Simulation summary

crystal & case & functional & remark & C_Q(⁷¹Ga) [MHz] & electric field gradient asymmetry parameter \\
\hline
a-InGaZnO$_{4}$ cooled at a rate of 270 × 10¹² K/s & Ga atom (neighbours O at 1.88, 1.88, 1.97 and 2.02 Å; H at 1.79 Å; nearest metal Zn at 2.94 Å; 1.53 Å from the defect) at an O vacancy holding one H (charge +1; as H on metal; the missing O was bonded to 2 In and 1 Ga; nearest metals Ga at 1.5 Å, In at 2.2 Å, In at 2.7 Å, Ga at 3.5 Å and Ga at 3.6 Å) & HSE06 on r2SCAN geometries & such values missed their lab check; a learned potential made the glass & 15.7 & 0.83 \\